Computed values

RPBE gives interstitial N at the metastable form of the coincidence interface of Al-terminated θ-CuAl2(001) with Ta-terminated WC-type TaN(0001) (one solute atom per 1.08 nm², matched at 3:15 surface cells, rotated by 15°, TaN strained by 0.1% and -3.7%) (remark: not checked against measurements; an idealized interface, with no sites tried inside the TaN; the clean interface may be only metastable; it's nearly two separate defects in one place; may depend strongly on the coverage) an E$_{seg}$ at the most stable site, relative to a bulk CuAl$_2$ interstitial site (negative = bound) of -0.62 eV.